Simulation summary

aqueous-phase reaction Ge(GeH₃)(SiH₃)(OH)-GeH₃ + HF₂⁻ (Ge–Ge cleavage, SiGe cluster model), 3 further explicit waters, etchant at 1 mol/L, direct path with no adduct
functional: LC-ωPBE-D3(BJ)/SMD//B3LYP-D4
remark: this method missed its lab check; the change with temperature is unreliable; ωB97M-V's barriers for Ge and SiGe are far above those from measured etch rates
log10 of the Eyring rate constant per bond (s⁻¹) at 80 °C and 1 M etchant: -12.8

the aqueous cleavage of the Si-O bond of Si(OH)F2-OH by HF with H3O⁺, 3 further explicit waters, etchant at 1 mol/L, its parts already together, associative path
functional: LC-ωPBE-D3(BJ)/SMD//B3LYP-D4
remark: this method missed its lab check; the change with temperature is unreliable
log₁₀(k_TST/s⁻¹) per bond (80 °C, [preassociated etchant] = 1 M): 3.6

the aqueous cleavage of the Ge-O bond of Ge(OGeH3)(OH)2-OGeH3 (a cluster model of GeO2) by H2O2 (keeping its O-O bond), 3 further explicit waters, etchant at 1 mol/L, associative path
functional: ωB97M-V/C-PCM//B3LYP-D4
remark: this method missed its lab check; the change with temperature is unreliable; a lower path may exist
log10 of the Eyring rate constant per bond (s⁻¹) at 80 °C and 1 M etchant: -0.8

Ge–Ge scission by F⁻ in aqueous media (germanium modeled as the GeH₂(OH)–GeH₃ cluster), 3 further explicit waters, etchant at 1 mol/L, associative path
functional: PBE0-D3(BJ)/SMD//B3LYP-D4
remark: this method missed its lab check; the change with temperature is unreliable; ωB97M-V's barriers for Ge and SiGe are far above those from measured etch rates
log10 of the Eyring rate constant per bond (s⁻¹) at 80 °C and 1 M etchant: -7.6

OH⁻ attack on SiH₂(OH)–OSiH₃ (molecular model of HSQ) in water with cleavage of the Si–O bond, 3 further explicit waters, etchant at 1 mol/L, associative path
functional: PBE0-D3(BJ)/SMD//B3LYP-D4
remark: this method missed its lab check; the change with temperature is unreliable
log10 of the Eyring rate constant per bond (s⁻¹) at 80 °C and 1 M etchant: 5.5

neutral Ge–Te bond hydrolysis in GeH₂(OH)–TeGeH₃ (GeTe cluster model) in water, 3 further explicit waters, in pure water, direct path with no adduct
functional: PBE0-D3(BJ)/SMD//B3LYP-D4
remark: this method missed its lab check; the change with temperature is unreliable
log10 of the per-bond transition state theory rate in s⁻¹ at 80 °C in pure H2O: 2.5
log10 of the per-bond transition state theory rate in s⁻¹ at 160 °C in pure H2O: 2.8

aqueous cleavage of the Si-H bond of Si(OSiH3)(SiH3)(OH)-H (a cluster model of silicon with oxygen) by F⁻, 3 further explicit waters, etchant at 1 mol/L, associative path
functional: DLPNO-CCSD(T)/CBS//B3LYP-D4 plus ωB97M-V/SMD solvation
remark: this method missed its lab check; the change with temperature is unreliable
log10 of the Eyring rate constant per bond (s⁻¹) at 80 °C and 1 M etchant: -0.3

Si-H bond breaking in SiHF₂-H (etch species: OH⁻, solvent: water), 3 further explicit waters, etchant at 1 mol/L, associative path
functional: r2SCAN-D4/SMD//B3LYP-D4
remark: this method missed its lab check; the change with temperature is unreliable; another path, with a much lower barrier, may be taken instead
log10 of the Eyring rate constant per bond (s⁻¹) at 80 °C and 1 M etchant: 3.3